{"compound": "Tl3NdY2Se6", "space_group": "C2/m", "method": "r2SCAN+rVV10", "CBM effective mass [m0]": 0.79}
{"compound": "AgAuS4", "space_group": "P2/c", "method": "r2SCAN", "CBM effective mass [m0]": 0.45}
{"compound": "CsTlSnS3", "space_group": "P-1", "method": "r2SCAN+rVV10", "CBM effective mass [m0]": 1.30}
{"compound": "MnInAlTe4", "space_group": "I-4", "method": "r2SCAN+rVV10", "CBM effective mass [m0]": 0.54}